DFT results

Compound	Symmetry	System	Theory	Remark	Result
ordered Sc4Pt2CuZn0.5Cd0.5	P2/m, no. 10	-	r2SCAN+SOC	-	density of electronic states g(E) within roughly 0.4 eV on either side of the Fermi level 0.565 states/eV per atom; mixing energy relative to Sc4Pt2CuZn and Sc4Pt2CuCd in the R-3m structure 1.227 meV per atom
Ag2BaF8Zn	P-1, no. 2	neutral native F interstitial, 36-site supercell	r²SCAN	-	largest displacement magnitude among host-lattice atoms 0.433 angstrom
CsZnInP2	C2/m	(110) surface, 11.9 Å film	HISS+SOC	-	valence band maximum below the vacuum level 3.69 eV
HfZrTa2Te8	P-3m1	I substituting for Te (site 1 of 4), 1 in 24	rVV10	-	density of electronic states g(E) within roughly 0.4 eV on either side of the Fermi level 0.511 states/eV per atom
Ag2V3	I4/mmm, no. 139	(110) surface, 4.2 Å thick film	r2SCAN+SOC	doubtful: it includes the strain energy of another functional's geometry	surface energy σ 1.75 J/m²
CuAlSeTe	Cc	(010) surface, 16.3 Å film	PBEsol	-	surface energy σ 0.39 J/m²
LaPt4Ag	F-43m	Au substituting for Ag, 1 in 4	r2SCAN-L	-	density of electronic states g(E) within roughly 0.4 eV on either side of the Fermi level 0.579 states/eV per atom
NiCu7Zn4	P-1	Fe substituting for Cu (next to 7 Cu, 2 Ni and 3 Zn), 1 in 14	r2SCAN+rVV10	-	density of electronic states g(E) within roughly 0.4 eV on either side of the Fermi level 0.346 states/eV per atom; spin polarisation of the electronic states near the Fermi level -16.05 %; total spin moment ms of the cell 3.616 μ_B; largest local magnetic moment (spin contribution) 3.063 μ_B
PdAg2	I4/mmm	(001) surface, 5.9 Å film	SCAN+rVV10	doubtful	E_vac − EF 4.38 eV
Cu2Y3	Cmmm, no. 65	(110) surface, 4.2 Å thick film	mBEEF	doubtful: it includes the strain energy of another functional's geometry	surface energy σ 1.19 J/m²
H6LiNaSi	P312, no. 149	-	evGW@r2SCAN	-	calculated largest energy gap near the Fermi level 5.746 eV; calculated E_LUMO − E_HOMO 5.746 eV
HgP2	Pna21, no. 33	Cd-for-Hg substitution, doped with 6.25% cadmium	HISS	doubtful: the k-points may have missed a band edge, or a crossing of bands	calculated largest energy gap near the Fermi level 2.378 eV; calculated E_LUMO − E_HOMO 2.378 eV